We ran r2SCAN on ordered MgS0.8Te0.2 (I-4m2) (biaxial ε_∥ = +2.25%, (001) plane) and found that its wavenumber of the lowest-lying optical phonon at the Brillouin zone centre (negative if imaginary) is 57.59 cm^-1.
When Cu3AsSe3S (R3m) (pressurized to 1 GPa) is calculated with HSE12s, the mean atomic volume is 20.6 Å³/atom.
We ran SG4 on Pd3SeS5 (P3m1) (remark: doubtful: it includes the strain energy of another functional's geometry) and found that its ΔE_f is -0.23 eV atom⁻¹.
When Y2PtZn (P4/mmm) is calculated with HSE06, the ΔE_f is -0.89 eV atom⁻¹.